Computed values

With HSE, we obtain for monoclinic W2Cr3 (space group C2/m, #12) a V/N of 13.2 Å^3/atom.

With r²SCAN, we obtain for tetragonal PdPtCaGe2 (space group I-4m2, #119) a calculated density of 8.586 g/cm3, a mean NN distance of 2.661 Å, a cell parameter a of 4.320 Å, a lattice constant c of 10.09 Å and an average distance from the Pt site to its 4 nearest neighbors of 2.500 Å.

With BLYP, we obtain for hexagonal InAuSc (space group P-62m, #189) a density of electronic states g(E) within roughly 0.2 eV on either side of the Fermi level of 0.401 states/eV per atom.

With GGA-PBEsol, we obtain for GaTaO4 (space group C2/m) a V/N of 12.5 Å^3/atom.